Computed values

optB88-vdW//rev-vdW-DF2 predicts that the reaction Al(CH3)2I(a) → Al(CH3)2(a) + I(a) on Al-terminated γ-TiAl(110) (remark: the same calculation in rev-vdW-DF2 missed its lab check; no saddle, as the path falls straight to the products; a reactant or product has no intact minimum; further bonds break past the saddle) has a top of the proposed energy profile, with the gas-phase reactant as the zero of energy of -1.33 eV.

rev-vdW-DF2 predicts that decomposition of O2* to 2 O* on Al-terminated Al3Ta(110) (remark: this method missed its lab check; it probably has a faster way to split; no saddle, as the path falls straight to the products; a reactant or product has no intact minimum) has a top of the proposed energy profile, with the gas-phase reactant as the zero of energy of -2.88 eV.

optB88-vdW//rev-vdW-DF2 predicts that the H-transfer step from adsorbed BHF2 to the Ir(111) surface, BHF2* → BF2* + H* (remark: the same calculation in rev-vdW-DF2 missed its lab check; no saddle was found on the path; a reactant or product has no intact minimum) has a top of the proposed energy profile, with the gas-phase reactant as the zero of energy of -0.25 eV.

rev-vdW-DF2 predicts that the decomposition of adsorbed AlI3 to adsorbed AlI2 and adsorbed I on aluminum-terminated θ-CuAl2(001) with 21.9 preadsorbed copper atoms per square nanometer (1.46 nm² surface supercell) (remark: this method missed its lab check on clean surfaces' barriers; the layer has a lower arrangement that the search missed; the surface itself rearranges; the layer rearranges into a lower form than its reference; the layer is metastable; no saddle was found on the path; a reactant or product has no intact minimum; further bonds break past the saddle) has a top of the proposed energy profile, with the gas-phase reactant as the zero of energy of -2.68 eV.

rev-vdW-DF2 gives the H-transfer step from adsorbed SiH3OH to the Ru(10-11) surface, SiH3OH* → SiH2OH* + H* (remark: this method missed its lab check; it probably has a faster way to split; no saddle, as the path falls straight to the products; a reactant or product has no intact minimum; further bonds break past the saddle) a top of the proposed energy profile, with the gas-phase reactant as the zero of energy of -2.71 eV.

optB88-vdW//rev-vdW-DF2 predicts that the reaction Si3H8* → SiH3SiHSiH3* + H* on Co/Si-terminated CoSi(100) (remark: the same calculation in rev-vdW-DF2 missed its lab check; it probably has a faster way to split; no saddle was found on the path) has a top of the proposed energy profile, with the gas-phase reactant as the zero of energy of -2.84 eV.

RPBE//rev-vdW-DF2 predicts that the Br-transfer step from adsorbed SiBr4 to the Mo(111) surface, SiBr4* → SiBr3* + Br* (remark: it probably has a faster way to split; no saddle, as the path falls straight to the products; a reactant or product has no intact minimum; further bonds break past the saddle) has a top of the proposed energy profile, with the gas-phase reactant as the zero of energy of -2.26 eV.

RPBE//rev-vdW-DF2 predicts that the reaction SiH2I2* → SiHI2* + H* on Si-terminated ZrSi2(021) (axes c < a < b) (remark: no saddle, as the path falls straight to the products; further bonds break past the saddle) has a top of the proposed energy profile, with the gas-phase reactant as the zero of energy of 0.42 eV.

r2SCAN+rVV10//rev-vdW-DF2 gives the reaction Al(CH3CH(CH3)O)(C2H5)2* → Al(CH3CH(CH3)O)(C2H5)* + C2H5* on Al-terminated Al3Ti(110) (remark: the same calculation in rev-vdW-DF2 missed its lab check; no saddle, as the path falls straight to the products; a reactant or product has no intact minimum) a top of the proposed energy profile, with the gas-phase reactant as the zero of energy of -2.17 eV.

r2SCAN+rVV10//rev-vdW-DF2 predicts that the O-transfer step from adsorbed O3 to the Rh(111) surface, O3* → O2* + O* (remark: the same calculation in rev-vdW-DF2 missed its lab check; it probably has a faster way to split; no saddle, as the path falls straight to the products; the slab's lower magnetic state isn't used; a reactant or product has no intact minimum) has a top of the proposed energy profile, with the gas-phase reactant as the zero of energy of -3.18 eV.

optB88-vdW//rev-vdW-DF2 gives the O-transfer step from adsorbed WOI4 to the W(110) surface, WOI4* → WI4* + O* (remark: the same calculation in rev-vdW-DF2 missed its lab check; no saddle, as the path falls straight to the products; a reactant or product has no intact minimum; further bonds break past the saddle) a top of the proposed energy profile, with the gas-phase reactant as the zero of energy of -6.98 eV.

r2SCAN+rVV10//rev-vdW-DF2 gives HI* → H* + I* on Hf/N-terminated HfN(100) (remark: the same calculation in rev-vdW-DF2 missed its lab check; probably too high; no saddle, as the path falls straight to the products; a reactant or product has no intact minimum) a top of the proposed energy profile, with the gas-phase reactant as the zero of energy of -0.73 eV.